First-principles data

crystal, symmetry, method, mean V–neighbor distance (6 nearest neighbors) [Å], mean Ta–neighbor distance (6 nearest neighbors) [Å]
VTaGa₂Li₂S₈, C2/m, DFT-PBEsol, 2.403, 2.448